GGA-PBEsol run on tetragonal Ni2CuAl3(110) slab in P4/mmm, no. 123, 6.1 Å film finished: vacuum work function = 4.7 eV
GGA-PBEsol run on orthorhombic ZrPdSb(001) slab in Pnma, no. 62, 15.8 Å film finished: vacuum work function = 3.8 eV
GGA-PBEsol run on trigonal In2GaP2As(11-20) slab in P-3m1, no. 164, 9.5 Å film finished: vacuum work function = 4.9 eV
r2SCAN+D3(BJ)-ATM run on monoclinic IrSbAs(110) slab in P21/c, no. 14, 8.5 Å film finished: vacuum work function = 4.7 eV
r2SCAN+SOC run on hexagonal NbPtCu(11-20) slab in P-6m2, no. 187, 10.8 Å film finished: vacuum work function = 4.7 eV
r²SCAN run on orthorhombic In2MnTeO8(100) slab in Cmmm, no. 65, 9.9 Å film finished: vacuum work function = 7.1 eV
r²SCAN run on monoclinic SrLaO4(010) slab in Cm, no. 8, 4.1 Å film finished: vacuum work function = 4.5 eV
BEEF-vdW run on hexagonal WMo2CrN4(11-20) slab in P-6m2, no. 187, 7.0 Å film finished: vacuum work function = 4.6 eV
rev-vdW-DF2 run on tetragonal Ir4CuAl5(110) slab in P4/mmm, no. 123, 4.2 Å film finished: vacuum work function = 5.2 eV
rev-vdW-DF2 run on rhombohedral Hf3TiTe8 in R-3m, no. 166, sheet, 1 layer finished: vacuum work function = 5.0 eV
r²SCAN run on AuIn, (001) film, about 13 Å thick, with Sn for the outermost In finished: vacuum work function = 4.5 eV
GGA-PBEsol run on NiAuIn2 in P-3m1, (10-10) surface, 3.6 Å film finished: vacuum work function = 4.1 eV
DFT-LDA run on orthorhombic FePd3Cu(001) slab in Cmcm, no. 63, 3.9 Å film finished: vacuum work function = 5.3 eV
r2SCAN+D3(BJ)-ATM run on NbSn2 in I4/mmm, (001) surface, 9.3 Å film finished: vacuum work function = 4.0 eV
HSE run on tetragonal Ta5WMo4(110) slab in P4/mmm, no. 123, 6.8 Å film finished: vacuum work function = 4.8 eV
DFT-LDA run on rhombohedral Au2Sn3(10-11) slab in R-3c, no. 167, 11.7 Å film finished: vacuum work function = 4.7 eV
r²SCAN run on orthorhombic FeCo3Pd3(100) slab in Imm2, no. 44, 4.0 Å film finished: vacuum work function = 4.4 eV
GGA-PBEsol run on Nb3W4 in R-3m, (10-11) surface, 7.7 Å film finished: vacuum work function = 4.3 eV
DFT-LDA run on tetragonal PdAuAl4(101) slab in P4/mmm, no. 123, 13.7 Å film finished: vacuum work function = 4.5 eV
PBEsol+SOC run on CrAl3 in P63/mmc, (0001) surface, 6.8 Å film finished: vacuum work function = 4.5 eV
PBEsol+SOC run on tetragonal BaYPt2(110) slab in P4/mmm, no. 123, 7.5 Å film finished: vacuum work function = 2.7 eV
r2SCAN+SOC run on orthorhombic Ti2Ga(001) slab in Cmcm, no. 63, 6.8 Å film finished: vacuum work function = 4.3 eV
r²SCAN run on monoclinic Ti8AlSb2(001) slab in C2/m, no. 12, 12.7 Å film finished: vacuum work function = 3.7 eV
GGA-PBEsol run on Zr2Ir in I4/mcm, (101) surface, 6.4 Å film finished: vacuum work function = 3.9 eV